Simulation summary

amorphous oxide of In and Zn in the atomic ratio 1:5, O atom (bonded to 1 In and 3 Zn; 3.19 Å from the defect) at interstitial H (charge +1; as a hydroxyl; nearest metals Zn at 2.3 Å, Zn at 2.4 Å, Zn at 2.6 Å, Zn at 2.7 Å and Zn at 2.8 Å) | HSE06 on r2SCAN geometries (remark: such values missed their lab check; a learned potential made the glass; includes a lasting rearrangement of the glass) | ¹⁷O quadrupole coupling C_Q (eQV_zz/h) -0.76 MHz
the reaction CH2N* → HCN* + H* on Si-terminated Mo3Si(110) precovered with 11.8 N per nm², 1.35 nm² cell | r2SCAN+rVV10//rev-vdW-DF2 (remark: not checked against measurements; the surface itself rearranges; the layer rearranges into a higher form than its reference, and a lower one may exist; the layer has a lower arrangement that the search missed; may include a further rebuilding of the surface) | ΔE of reaction with adsorbates at infinite separation -0.60 eV
the transition state for diffusion of N into the Mo(111) surface, the most weakly bound atom of an adsorbed layer of 5.8 N atoms/nm² (3 per cell), with the others left on the surface, between its most stable site on the surface and that up to 2.15 Å deep | rev-vdW-DF2 | vertical position of N above the clean surface's outermost atoms -1.85 Å | shortest d(N–Mo) 1.93 Å | distance d_N–N to the nearest neighbouring N of the overlayer 3.15 Å | Bader charge on N -1.32 e
amorphous mixed oxide of indium, gallium and zinc in the atomic proportions 1:1:4, O atom (neighbours Zn at 1.93 Å (which has 4 O), Zn at 1.98 Å (4 O), Zn at 1.99 Å (4 O), In at 2.39 Å (5 O); 2.51 Å from the defect) at interstitial H (charge -1; as H on metal; nearest metals In at 1.8 Å, In at 2.1 Å, Zn at 2.2 Å, Zn at 2.4 Å and Zn at 3.2 Å) | r2SCAN (remark: not checked against measurements; a learned potential made the glass; usually not the lowest form at this charge; without the cell's charged background, about 0.2 eV higher per unit of positive charge; with the core hole its sign may differ) | initial-state oxygen 1s core-electron binding energy minus its mean value in the film without defects -0.21 eV | initial-state O 1s core-level binding energy shift relative to the same atom in the defect-free structure -0.49 eV
aqueous cleavage of the Si-Si bond of SiF-Si across the dimer of a nine-atom cage cut from Si(100) and capped with H (a cluster model of silicon) by water, associative mechanism, in pure water, 3 extra water molecules treated explicitly | PBE0-D3(BJ)/SMD//B3LYP-D4 (remark: this method missed its lab check) | free energy of the pre-reaction complex with respect to the isolated reactants at 25 °C 20.0 kJ mol⁻¹ | ΔG‡(TS1) vs. separated reactants (Si–O formation + H transfer, 25 °C) 72.0 kJ mol⁻¹ | Gibbs free energy of the first intermediate (adduct) relative to the separated reactants at 25 °C 58.5 kJ mol⁻¹ | G(TS2) − G(separated reactants) for the Si–Si bond-breaking step at 25 °C 67.9 kJ mol⁻¹ | ΔG of the second intermediate vs. separated reactants (bond broken, new group bound to the center, 25 °C) 57.4 kJ mol⁻¹ | ΔG(TS3, 2 H transfers) vs. separated reactants at 25 °C 57.1 kJ mol⁻¹
H located at the Σ5 (001) twist grain boundary of fcc Cu, one impurity atom per 0.64 nm² | r2SCAN (remark: only its sign was checked against measurements) | ΔW_sep per solute atom (Rice-Wang), as-cleaved solute site, negative for embrittlement -0.38 eV | ΔW_sep per unit area, no solute redistribution after cleavage -0.10 J/m²
Al2O3(0001) (α phase) with a hydroxylated surface of 5.1 terminal and 5.1 bridging OH per square nanometre, etch step *Al + *OH + HI(g) → *Al-I + H2O(g) (HI turning OH into H2O), simulation box with 1.37 nm² in-plane area | r2SCAN+rVV10 (remark: not checked against measurements; a higher saddle may lie on the way; the saddle covers only a later part of the step; the saddle may be that of another motion) | reaction barrier relative to the initial structure of the pathway 0.02 eV | ΔE‡ measured from the separated reactants -0.84 eV | maximum energy increase from any state to any later state along the reaction path, counting desorption 0.84 eV
gas-phase ion-pair formation e⁻ + Ni(OH)(iPr-amd) → Ni(OH)⁻ + iPr-amd⁺ (rearranged) + e⁻, iPr-amd: N,N'-diisopropylacetamidinato | ωB97M-V//ωB97X-D3(BJ) (remark: not checked against measurements; a ground state's spin is unsure) | thermochemical threshold E_th(0 K) 8.26 eV
amorphous mixed oxide of indium, gallium and zinc in the atomic proportions 1:4:1, Ga atom (bonded to 5 O; 2.89 Å from the defect) at interstitial H (charge +1; as a hydroxyl; nearest metals Zn at 2.4 Å, Ga at 2.6 Å, In at 2.7 Å, Ga at 2.9 Å and Ga at 3.3 Å) | LAK on r2SCAN geometries (remark: such values missed their lab check; a learned potential made the glass) | nuclear quadrupole coupling constant C_Q of ⁷¹Ga 16.5 MHz
aqueous-phase reaction of H3PO4, aided by H3O⁺, with the silicon nitride model compound Si(NH2)2F-N(SiH3)2 to break the Si–N bond, reactants plus 3 explicit H2O, preformed etchant complex conc. 1 M, associative mechanism | ωB97M-V/SMD//B3LYP-D4 (remark: this method missed its lab check) | ΔE_el for separated reactants → Int4 (adduct) -170.5 kJ mol⁻¹ | electronic energy of the fifth transition state relative to the separated reactants (2 H transfers) -150.1 kJ/mol | ΔE_elec(separated reactants → adduct IM5) -197.8 kJ mol⁻¹ | ΔE(TS6) relative to separated reactants, Si-N bond cleavage -168.7 kJ mol⁻¹ | product complex (PC) electronic energy relative to infinitely separated reactants -189.2 kJ mol⁻¹
Si0.5Ge0.5(100)-2×1 with one F saturating the dangling bond of each dimer atom, etch step F2(g) → F (on a further Si) + F (on the site's own Si), with the surface's Ge-Si and Si-Ge parted (the first reaction of F2 near the Si-Si back bond of (*Ge)(*Si)SiF2; once the site has reacted with 1 F2), at a site with one Si that starts bonded to F at 1.59, F at 1.59, Si at 2.34 and Ge at 2.38 Å, 1.22 nm² cell | r2SCAN+rVV10 (remark: one random arrangement of the alloy; the saddle may be that of another motion) | zero-point energy correction to the barrier relative to the adsorbed reactant -0.01 eV | change in zero-point energy from the separated reactants to the transition state 0.01 eV
trivalent silicon defect bonded to three oxygen atoms near the SiO2/Si(001) interface in model 4, 3.3 Å into the amorphous SiO2 from interface 1, total charge 0, reaction: Si• + H2O → Si-OH + H | r2SCAN+rVV10 (remark: one path at one site in one model; the bonds that change differ from those named; a higher saddle may be missing; only one step of a longer route, starting from an intermediate; not checked against measurements) | ΔE_TS vs. DB⁰ + H2O(g) -0.27 eV
the product complex of the gas-phase abstraction Ni(tmeda)Cl2 + NH2 → Ni(CH3N(CH3)CH2CHN(CH3)CH3)Cl2 + NH3, doublet; tmeda: tetramethylethylenediamine | ωB97X-D3(BJ) (remark: spin-contaminated) | carbon–hydrogen distance for the bond that the reaction cleaves 3.53 Å | bond order (Mayer) of the C–H bond broken on going from reactants to products 0.00 | d(N–H) for the bond formed by the reaction 1.01 Å | N-H MBO (bond formed on reaction) 0.97
CH2CCH2 adsorbed on Al/Cu-terminated η2-CuAl(001) (axes b < c < a) | rev-vdW-DF2 (remark: this method missed its lab check on binding energies) | Gibbs adsorption energy within the harmonic approximation at 200 °C and 10 Pa -1.03 eV | Gibbs adsorption energy within the harmonic approximation at 300 °C and 10 Pa -0.76 eV | Gibbs adsorption energy within the harmonic approximation at 400 °C and 10 Pa -0.48 eV
β-Si3N4(0001) with 6.0 NH2 and 6.0 NH per nm², after adding 5.3 HCl per nm², one impact of a neutral 50 eV Ar atom, incident along the normal, aimed at a point 0.1 Å from the highest Si atom, on a line that passes 1.22 Å from H 4.1 Å above the top and 0.33 Å from H 3.1 Å above the top, slab at 0 K | r2SCAN+rVV10 on r2SCAN geometries (remark: not checked against measurements; a longer run might end differently; one trajectory, not a mean) | ΔE_lasting = E(relaxed slab with Ar) + E(whatever left it, at rest) − E(untouched slab) − E(free Ar) 1.25 eV
amorphous Si42C10O64 cell representing H-free SiOC with 9 at.% C, reaction Si-O + H2S → Si-SH + H-O of one molecule with one Si-O bond, in the final state of the reaction at Si in 4-fold O coordination, cleaving a typical 1.63 Å bond to O that linked 2 Si at an angle of 134° | r2SCAN+rVV10 (remark: the glass is a bond-switching model) | Si–O distance (attacked atom to leaving atom) 2.23 Å | Si(attacked)–S(molecule) distance 2.13 Å | distance of the transferred hydrogen atom from the molecule's sulfur atom 2.75 Å | interatomic distance between the departing O and the migrating H 0.98 Å
lone C adatom on an octahedrally coordinated (1T) PtSe2 monolayer | r2SCAN+rVV10 (remark: the adatom is metastable, as it's lower once it enters or rearranges the surface) | shortest distance to an Se atom at the most stable adsorption site 1.80 Å | adsorption height at the most stable site, measured from the clean surface's topmost atom 0.13 Å | adatom local spin magnetic moment, magnitude, by Hirshfeld analysis at the energetically most favorable site 0.00 μB
amorphous oxide of In and Ga in the atomic ratio 2:1, O atom (neighbours Ga at 1.89 Å (which has 4 O), Ga at 1.94 Å (4 O), In at 2.39 Å (6 O); 3.24 Å from the defect) at an O vacancy (charge 0; the missing O was bonded to 1 In and 2 Ga; nearest metals In at 1.7 Å, Ga at 1.8 Å, Ga at 2.5 Å, Ga at 3.3 Å and In at 3.4 Å), broadening of 1 eV, energy axis shifted so the ZnO peak matches experiment | LAK with a full core hole on r2SCAN geometries (remark: not checked against measurements; a learned potential made the glass; includes a lasting rearrangement of the glass) | O K-edge absorption intensity at the top of peak 1 of 3 (as a cross section) 1.27 Mb | O K-edge absorption cross section at the 2nd of 3 peaks 0.63 Mb | O K-edge XANES intensity at the top of peak 3 of 3 (as a cross section) 0.43 Mb
gas-phase dissociative ionization e⁻ + SeH(NHtBu) → Se(NHtBu) + H⁺ + 2 e⁻ | ωB97M-V//ωB97X-D3(BJ) (remark: not checked against measurements) | thermochemical threshold E_th(0 K) 16.17 eV
rutile TiO2 (P42/mnm), Rh on Ti's site, charge 0, spin 1/2, about C2h symmetry, nucleus: O with 2 Ti at 1.93 to 1.98 Å and 1 Rh at 1.98 Å, 1.98 Å from the atom with the most spin, mean of 2 alike | HSE06 | ¹⁷O Fermi contact term -3.87 MHz | electron–nuclear dipolar coupling constant T for ¹⁷O (A∥ = A_iso + 2T) -8.38 MHz | ¹⁷O quadrupole coupling constant -5.01 MHz | EFG asymmetry parameter η 0.38 | site spin magnetisation (Voronoi-cell integration) 0.042 electrons | PAW-sphere s spin population of the atom 0.001 electrons
amorphous mixed oxide of indium, gallium and zinc in the atomic proportions 10:1:1, O atom (bonded to 4 In at 2.12 to 2.31 Å), melt-quench model no. 5, without defects | r2SCAN with semicore states (remark: such values missed their lab check; a learned potential made the glass) | ¹⁷O quadrupole coupling C_Q (eQV_zz/h) 2.38 MHz
MgO (Fm-3m), B on Mg's site next to Ti on Mg's site, charge +3 | r2SCAN (remark: such values missed their lab check) | initial-state chemical shift of the O 1s binding energy with respect to the defect-free host, averaged over 2 atoms located 1.6 Å from the center of the defect 1.84 eV | O 1s E_B(defective) − E_B(pristine) in the initial-state picture for an atom 1.9 Å from the defect centre 2.89 eV | O 1s E_B(defective) − E_B(pristine) in the initial-state picture for an atom 2.5 Å from the defect centre 2.02 eV | initial-state O 1s core-level binding-energy shift relative to the perfect crystal (single atom 2.7 Å from the defect center, lower value of the 2 inequivalent sites at that distance) 0.25 eV | mean O 1s BE shift vs. defect-free bulk in the initial-state approximation (2 atoms 2.7 Å from the defect centre, higher-valued of 2 groups at this distance) 2.84 eV | O 1s E_B(defective) − E_B(pristine) in the initial-state picture for an atom 2.9 Å from the defect centre 1.99 eV
polar orthorhombic Hf0.25Zr0.75O2 (space group 29) with cation-site Ba at 3.12% and compensating O vacancies on 1.56% of the O sublattice, zero external stress, one special quasi-random Zr24Hf7BaO63 cell, domain-wall-free switching with interchange of the spacer and polar layers | r2SCAN (remark: not checked against measurements) | switching barrier E_b 56.9 meV per formula unit | energy of the polarization-reversed state with respect to the starting state, for a fixed dopant arrangement 24.6 meV per formula unit | half the switched polarization along c 46.6 μC/cm²
titanium disilicide (Fddd, no. 70), suspended (111)-oriented film, 1.24 nm in thickness,, axes labelled so that a is shortest and c longest, 20-layer slab, both surfaces Si-terminated, cut plane 0.28 Å above the next Si layer, 4.4 O atoms/nm² in an ordered overlayer on the upper surface | PBEsol on rescaled r2SCAN geometries (remark: this method missed its lab check on elements' work functions; partly reconstructed from the ideal cut) | work function Φ averaged over both faces 5.04 eV